{"formula": "amorphous SiO2 with 4.1 OH per nm², carrying the product of O-H* + Ru(EtCp)(dmpd) → O-Ru(EtCp)* + Hdmpd", "case": "reaction Ru(EtCp)* + H2 → RuH* + EtCpH, in-plane cell area 1.45 nm²", "xc": "HSE06-D3(BJ)//r2SCAN+rVV10", "remark": "not checked against measurements; a structure isn't fully relaxed; one patch of a glass that a learned potential made; the precursor's own reaction is doubtful; the reference surface isn't in its lowest form; the reference surface relaxed to a lower form; the slab has a lower form", "ΔE, separated reactants → separated products [eV]": 3.65, "product desorption energy [eV]": 3.64}
{"formula": "polar orthorhombic Hf0.5Zr0.5O2 containing Ge on 3.12% of cation sites and uncompensated V_O on 3.12% of O sites", "case": "unstressed, a single quasi-random Zr16Hf15GeO62 supercell, uniform P reversal in which polar and spacer layers trade places", "xc": "PBEsol", "remark": "not checked against measurements; another path to the same state is lower", "energy barrier for polarization reversal [meV per formula unit]": 104.3}
{"formula": "the gas-phase reaction Ta(OEt)5 + H2 → TaH(OEt)4 + EtOH", "xc": "transition-state theory on ωB97M-V//PBE0-D3(BJ)", "remark": "not checked against measurements; the saddle lies below the separated products", "log10(k′/s⁻¹), with k′ the pseudo-first-order rate constant at 100 Pa co-reactant and 200 °C": -9.1, "log10(k′/s⁻¹), with k′ the pseudo-first-order rate constant at 100 Pa co-reactant and 300 °C": -6.9, "log10(k′/s⁻¹), with k′ the pseudo-first-order rate constant at 100 Pa co-reactant and 400 °C": -5.4}
{"formula": "freestanding Hf0.5Zr0.5O2 membrane with (110) faces and 16 cation layers, derived from the monoclinic P21/c polymorph", "case": "Hf/Zr/Hf/Zr plane sequence, bare faces", "xc": "r2SCAN+rVV10", "remark": "this method missed its lab check", "relative change in interlayer spacing from the bulk value for cation layers 7 and 8 (layer 1 at the face with the higher vacuum level) [%]": -0.2, "relative change in interlayer spacing from the bulk value for cation layers 8 and 9 (layer 1 at the face with the higher vacuum level) [%]": 0.1, "relative change in interlayer spacing from the bulk value for cation layers 9 and 10 (layer 1 at the face with the higher vacuum level) [%]": -0.2, "relative change in interlayer spacing from the bulk value for cation layers 10 and 11 (layer 1 at the face with the higher vacuum level) [%]": 0.3, "relative change in interlayer spacing from the bulk value for cation layers 11 and 12 (layer 1 at the face with the higher vacuum level) [%]": -0.9, "relative change in interlayer spacing from the bulk value for cation layers 12 and 13 (layer 1 at the face with the higher vacuum level) [%]": 1.5}
{"formula": "gas-phase ion-pair dissociation e⁻ + AsOF2 → AsF2⁺ + O⁻ + e⁻", "xc": "ωB97M-V//ωB97X-D3(BJ)", "remark": "not checked against measurements", "thermochemical threshold Eth(0 K) [eV]": 10.87}
{"formula": "Cr (single atom) / free-standing pristine 1L 1H-MoTe2", "case": "at its final position after adsorption", "xc": "r2SCAN+rVV10", "net atomic charge of Cr from Bader analysis [e]": 0.50, "local magnetic moment on the Cr atom from Hirshfeld partitioning [Bohr magnetons]": 4.79, "net spin magnetization [Bohr magnetons]": 6, "shortest Cr-Te distance [Å]": 2.75}
{"formula": "SnBr2I → SnBr2 + I (gas phase)", "xc": "r2SCAN-D4//ωB97X-D3(BJ)", "remark": "not checked against measurements", "bond dissociation energy (BDE) at 0 K [eV]": 1.03}
{"formula": "wurtzite GaN", "sg": "P63mc", "case": "Pt on Ga's site", "xc": "DD-RSH-CAM", "zero-phonon transition energy for electron capture by the q = +1 defect [eV]": 2.46, "Franck–Condon relaxation energy on electron trapping by the +1 charge state [eV]": 0.59, "mean phonon energy of the q → q − 1 electron-capture transition with q = +1 [meV]": 76, "S (Huang–Rhys, lower bound) for e⁻ capture at q = +1": 7.7, "classical barrier for electron capture by multiphonon emission at a center of charge +1 [eV]": 1.50, "PL peak position for radiative electron capture by the +1 charge state [eV]": 1.87}
{"formula": "bcc Mo Σ5 (310)[001] symmetrical tilt grain boundary with Ni impurity", "case": "one segregated atom for every 0.78 nm² of boundary", "xc": "r²SCAN", "remark": "this method missed its lab check", "min E_seg vs. substitutional solute in bulk Mo (E_seg < 0: segregation favored) [eV]": -0.75}
{"formula": "Mo(C6H6)2 on the hydroxylated (-111) facet of monoclinic-phase HfO2 bearing both terminal (2.3 nm⁻²) and bridging (2.3 nm⁻²) OH", "case": "coverage 0.76 × 10¹⁴ cm⁻², molecular state", "xc": "rev-vdW-DF2//r2SCAN+rVV10", "remark": "not checked against measurements", "electronic adsorption energy ΔE_ads, exothermic negative [eV]": -0.65}
{"formula": "3R-InSe", "case": "substitutional silicon impurity at the selenium site, site 3a, first coordination shell 3 × In, average site–In distance 2.65 Å", "xc": "r2SCAN+rVV10", "remark": "this charge state isn't settled", "QTAIM charge of the Si atom with the defect in the 0 charge state [e]": -0.22}
{"formula": "abstraction reaction SiH(CH3)3 + OH → Si(CH3)3 + H2O in the gas phase", "xc": "r2SCAN-D4//ωB97X-D3(BJ)", "remark": "the same calculation in ωB97M-V missed its lab check on activation energies", "H(TS) − H(separated reactants) at 298 K on the doublet (S = 1/2) surface [kJ/mol]": -11.7}
{"formula": "monoclinic Ga2O3", "case": "substitutional phosphorus impurity at the oxygen site, three-coordinate oxygen site (two Ga_tet neighbors), defect charge +1, P relaxed off-center, electron–phonon scattering not included, 1 × 10²⁰ defects per cm³, cell setting with b < c < a", "xc": "PBEsol (partly with r2SCAN force constants) + T-matrix and Boltzmann transport", "remark": "the same calculation in r2SCAN missed its lab check on dopants that give free carriers; the defect's scattering is probably a little low", "lattice thermal conductivity along the a axis at 300 K [W/(m K)]": 10.6, "lattice thermal conductivity along the b axis at 300 K [W/(m K)]": 16.3, "lattice thermal conductivity perpendicular to the ab plane at 300 K [W/(m K)]": 13.7}
{"formula": "short-circuited IrAl/BaTiO3/IrAl (001) heterostructure with Ir-terminated IrAl and with BaTiO3 in the tetragonal P4mm phase", "case": "17 cation-containing layers, BaO facing the electrodes, IrAl of CsCl type strained into registry with the film, atomically abrupt, monodomain", "xc": "PBEsol with a finer k-mesh on r2SCAN+rVV10 geometries", "remark": "the same calculation in r2SCAN+rVV10 missed its lab check; the electrode is strained by up to 6.2%; carriers spilled into the film in r2SCAN+rVV10, so barriers and fields reflect a pinned band edge, not the interface; includes any change in the interface's bonding", "Φn(P away from electrode) − Φn(P toward electrode) [eV]": -0.82}
{"formula": "gas-phase dissociative electron attachment e⁻ + GeMe2Et → GeMe2 + C2H5⁻", "xc": "r2SCAN-D4//ωB97X-D3(BJ)", "remark": "not checked against measurements; a structure keeps a stray imaginary mode", "thermochemical threshold Eth(0 K) [eV]": 2.31}
{"formula": "gaseous IrO2H2", "case": "name: dihydridodioxoiridium", "xc": "ωB97M-V//ωB97X-D3(BJ)", "ground-state 2S + 1 value": 2}
{"formula": "(Zn, Si)-codoped w-AlN with Zn on 25% and Si on 25% of cation sites", "case": "fully relaxed, single Al24Zn12Si12N48 SQS", "xc": "LDA", "static relative permittivity εr normal to c at constant strain": 9.22, "clamped static relative permittivity along the c axis": 10.21}
{"formula": "the reaction Ru(CH2CHCHCH2)(PhEt)* + O* → Ru(CH2CHCHCH2)* + cyclo[C(CH2CH3)CH(O)CHCHCHCH]* on Ru(10-11)", "case": "PhEt: ethylbenzene", "xc": "harmonic transition-state theory on RPBE//rev-vdW-DF2", "remark": "a lower path, on which other bonds change too, may exist; further bonds break past the saddle", "log10 of the forward rate constant in site⁻¹ s⁻¹ at 200 °C and unit coverages": -17.2, "log10 of the forward rate constant in site⁻¹ s⁻¹ at 300 °C and unit coverages": -11.7, "log10 of the forward rate constant in site⁻¹ s⁻¹ at 400 °C and unit coverages": -7.8, "log10 of the reverse rate coefficient in s⁻¹ per surface site at 300 °C, for unit coverages of the reacting species": -3.5}
{"formula": "amorphous InGaZnO4 cooled from the melt at 270 K/ps", "case": "O atom (bonded to 1 In, 1 Ga and 1 Zn; 2.72 Å from the defect) at interstitial H (charge +1; as a hydroxyl; nearest metals Zn at 2.5 Å, In at 2.8 Å, In at 2.8 Å, Ga at 3.0 Å and In at 3.1 Å)", "xc": "r²SCAN", "remark": "not checked against measurements; a learned potential made the glass; without the cell's charged background, about 0.2 eV higher per unit of positive charge; with the core hole its sign may differ", "O 1s XPS binding energy shift (initial-state approximation) referenced to the mean of all O sites in the defect-free film [eV]": -0.10, "initial-state O 1s core-level binding energy shift relative to the same atom in the defect-free structure [eV]": 0.15}
{"formula": "the Ni vacancy on Ni/Si-terminated L12 Ni3Si(111)", "case": "ideal cut", "xc": "RPBE", "remark": "the same calculation in r2SCAN missed its lab check on pure metals' adatoms; uses lower magnetic states in which it wasn't relaxed", "migration barrier [eV]": 0.62, "activation energy for diffusion (formation + migration), stoichiometric crystal at 300 °C [eV]": 1.37}
{"formula": "amorphous In-Ga-Zn oxide (In:Ga:Zn = 1:1:4)", "case": "In atom (neighbours O at 2.01, 2.08, 2.10 and 2.24 Å; nearest metal Zn at 3.12 Å; 2.66 Å from the defect) at an O vacancy (charge +2; the missing O was bonded to 1 In, 1 Ga and 2 Zn; nearest metals Ga at 2.0 Å, Zn at 2.1 Å, Zn at 2.6 Å, In at 2.7 Å and Zn at 3.2 Å)", "xc": "LAK ΔSCF on r2SCAN geometries", "remark": "not checked against measurements; a learned potential made the glass; includes a lasting rearrangement of the glass; without the cell's charged background, about 0.2 eV higher per unit of positive charge", "core-electron binding energy shift ΔCEBE of In 3d from the In mean in the defect-free film [eV]": 0.41}
{"formula": "aqueous species Sc(C2H5O7P2)(OH)(H2O)3⁻", "case": "octahedral, singlet, ligand bound by 2 phosphoryl O, protonated at alcohol O and phosphoryl O; ligand, in any protonation state: 1-hydroxyethane-1,1-diphosphonate", "xc": "B3LYP-D4/C-PCM with 12 explicit outer waters", "average bond distance between Sc and the phosphoryl O of the ligand [Å]": 2.059, "d_avg(Sc–OH) [Å]": 2.021, "average Sc–OH₂ bond length [Å]": 2.213, "no. of H-bonds donated to outer H₂O": 6, "count of accepted hydrogen bonds from outer-sphere water": 10}
{"formula": "oxygen vacancy near the a-ZrO2/a-Al2O3 interface", "case": "site with 3 Al and 1 Zr neighbors in amorphous Al2O3, 2.0 Å away from interface 2, electron chemical potential at the a-ZrO2 VBM, with respect to O2 molecules", "xc": "r²SCAN", "remark": "one site in one model; includes a wider rearrangement of the stack; not converged with the cell's size; not checked against measurements", "E^f (q = +1) [eV]": 3.67}
{"formula": "monoclinic ZrO2", "case": "substitutional iron impurity at the zirconium site, charge +2, spin 3, about C1 symmetry, nucleus: Zr with 7 O at 2.04 to 2.28 Å, 3.13 Å from the atom with the most spin", "xc": "DD-PBE0 on HSE06 geometries", "site spin magnetisation (Voronoi-cell integration) [electrons]": 0.001}
{"formula": "N2 on the bare rhodium (111) surface", "case": "coverage 1.01 × 10¹⁴ cm⁻², molecular state", "xc": "vdW-DF2", "remark": "the same calculation in r2SCAN+rVV10 missed its lab check", "electronic adsorption energy ΔE_ads, exothermic negative [eV]": -0.39}
{"formula": "isolated neutral Na–S atom pair", "case": "state: lowest found, energy reference: free atoms", "xc": "scalar-relativistic ωB97M-V", "remark": "not checked against measurements", "interatomic potential energy U(r) at r = 0.4 Å [eV]": 850.5, "interatomic potential energy U(r) at r = 0.45 Å [eV]": 651.8, "interatomic potential energy U(r) at r = 0.5 Å [eV]": 502.7, "interatomic potential energy U(r) at r = 0.6 Å [eV]": 283.5, "interatomic potential energy U(r) at r = 0.7 Å [eV]": 164.0, "interatomic potential energy U(r) at r = 0.8 Å [eV]": 99.26}
{"formula": "w-AlN:Gd with Gd at 33.3% of cation sites", "case": "(0001) epitaxial film, +1% biaxial strain, alloy modeled by one Al32Gd16N48 SQS", "xc": "LDA", "remark": "not checked against measurements", "static relative permittivity εr normal to c at constant strain": 11.29, "clamped static relative permittivity along the c axis": 14.77}
{"formula": "isolated neutral Se–Ta atom pair", "case": "state: lowest found, energy reference: free atoms", "xc": "scalar-relativistic PBE0", "remark": "not checked against measurements; lacks spin-orbit coupling, which matters here", "interatomic potential energy U(r) at r = 1 Å [eV]": 192.7, "interatomic potential energy U(r) at r = 1.1 Å [eV]": 122.9, "interatomic potential energy U(r) at r = 1.2 Å [eV]": 79.29, "interatomic potential energy U(r) at r = 1.3 Å [eV]": 50.50, "interatomic potential energy U(r) at r = 1.4 Å [eV]": 31.45, "interatomic potential energy U(r) at r = 1.5 Å [eV]": 18.39}
{"formula": "reaction Ru(tmm)(CO)2* → Ru(tmm)(CO)* + CO* on Ru/Si-terminated CsCl-type RuSi(110)", "case": "tmm: trimethylenemethane", "xc": "rev-vdW-DF2", "remark": "this method puts whole depositions too far uphill", "ΔE_rxn (species adsorbed separately) [eV]": -0.31}
{"formula": "wurtzite ZnO", "sg": "P63mc, no. 186", "case": "molybdenum interstitial defect", "xc": "HSE06", "remark": "a lower state may be missing; the guest may have taken a host atom's site; less sure for a partly filled d or f shell; a charge may not be stable; an unsure finite-size correction; the host's gap may be too narrow; this method missed its lab check", "(6+/5+) CTL above the VBM [eV]": 0.27, "(6+/5+) CTL below the CBM [eV]": 2.28}
{"formula": "a free-standing (0001) film of 3 cation layers cut from wurtzite (P63mc) AlN", "case": "bare, faces named by its polarization as cut", "xc": "PBEsol on r2SCAN+rVV10 geometries", "remark": "not checked against measurements; the film left that phase as it relaxed, and what it became depends on the search", "surface excess energy per unit area relative to the parent crystal, averaged over both sides [J/m^2]": 1.843, "energy relative to bulk wurtzite (P63mc) [meV per cation]": 638.8, "vacuum level step across the film (positive-polarization side minus negative-polarization side) [eV]": 0.00}
{"formula": "surface dissociation step CH3C(CH)CH2* + * → CH3C(CH)CH* + H* on Al/Ir-terminated IrAl(110)", "xc": "harmonic transition-state theory on rev-vdW-DF2", "remark": "this method missed its lab check on barriers", "lg(k_fwd/s⁻¹) at 200 °C": 10.3, "lg(k_fwd/s⁻¹) at 300 °C": 10.9, "lg(k_fwd/s⁻¹) at 400 °C": 11.4, "log10 of the reverse rate coefficient in s⁻¹ per surface site at 300 °C, for unit coverages of the reacting species": 6.4}